First-principles data

When AuGaS2 (space group I-42d) is calculated with PET-OMat-S+D3(BJ) (machine-learned potential) (remark: without LO-TO splitting), the highest phonon wavenumber at q = 0 (without LO–TO splitting) is 355 cm^-1.
When Co3Ga2In2 (space group R-3m) (under biaxial strain of +0.75% in the (10-10) plane) is calculated with PBEsol, the density of electronic states g(E) within roughly 0.2 eV on either side of the Fermi level is 0.858 states/eV per atom, the ΔE vs. the undeformed cell is 1.090 meV atom⁻¹ and the mean in-plane stress (negative in compression) is 1.700 GPa.
We ran r2SCAN on a sheet of zinc chloride (ZnCl2) (biaxially strained in plane by -0.75%) and found that its lowest zone-centre optic mode frequency (negative when imaginary) is 119.4 cm^-1.
We ran SCAN0 on TlGaSSe (space group P63mc) (+3.6% uniaxial strain along [11-20]) and found that its calculated band gap is 1.47 eV.